Simulation summary

DFT (r2SCAN) gives tetragonal Co1 Nb1 Rh2 (P4/mmm) a magnitude of e²qQ/h at the Co site of 41.0 MHz, a highest nuclear quadrupole resonance frequency of cobalt of 8.77 MHz, an EFG tensor eigenvalue Vzz for Rh of 6.03 ×10²¹ V/m² and a ηQ(Rh) of 0.98.
r²SCAN+rVV10 gives monoclinic C10H6Br2Cl4CuN2 (C2/c) a magnitude of e²qQ/h at the N site of 2.52 MHz, a highest nuclear quadrupole resonance frequency of nitrogen of 2.06 MHz, an EFG tensor eigenvalue Vzz for Br of 78.3 ×10²¹ V/m², a ηQ(Br) of 0.09, a magnitude of e²qQ/h at the Br site of 585 MHz and a highest nuclear quadrupole resonance frequency of bromine of 293 MHz.
r²SCAN+rVV10 predicts that tetragonal cesium tetraphenylborate (C24H20BCs) (I-42m) has a magnitude of e²qQ/h at the B site of 0.048 MHz and a highest nuclear quadrupole resonance frequency of boron of 0.024 MHz.
DFT (r2SCAN) gives CaLa2Pd4Ga2 (C2/m) a magnitude of e²qQ/h at the La site of 31.5 MHz, a highest nuclear quadrupole resonance frequency of lanthanum of 6.75 MHz, an EFG tensor eigenvalue Vzz for Ga of 9.07 ×10²¹ V/m², a ηQ(Ga) of 0.15, a magnitude of e²qQ/h at the Ga site of 37.5 MHz and a highest nuclear quadrupole resonance frequency of gallium of 18.8 MHz.